Simulation summary

formula & symmetry & theory & result \\
\hline
CdK6Te4 & P63mc & r2SCAN+rVV10 & K_0 16 GPa \\
CuSr2O2Se & P4/mmm & r²SCAN & NN Cu–O separation 1.96 Å; NN Sr–O separation 2.58 Å; NN Sr–Se separation 3.30 Å \\